DFT results

With DFT (r2SCAN), we obtain for an O atom (bonded to 2 In and 1 Zn; 2.89 Å from the defect) at interstitial H (charge -1; as H on metal; nearest metals Ga at 1.7 Å, Zn at 1.7 Å, Zn at 3.4 Å, In at 3.6 Å and Zn at 3.6 Å) in low-density amorphous structure of InGaZnO4 at 4.75 grams per cubic centimetre (remark: not checked against measurements; a learned potential made the glass; usually not the lowest form at this charge; without the cell's charged background, about 0.2 eV higher per unit of positive charge; with the core hole its sign may differ) an initial-state oxygen 1s core-electron binding energy minus its mean value in the film without defects of -0.79 eV and a change in the atom's initial-state O 1s binding energy on introducing the defect of -0.45 eV.